Calculated properties

compound; symmetry; case; theory; remark; density of states within about 0.4 eV of the Fermi level [states/eV per atom]
VNbAs2Cl2; P2/m; +3% biaxial strain in the (010) plane, other dimensions held; r²SCAN; doubtful: the average over energy may be far from the value at the Fermi level itself, and can even change the other way; 0.342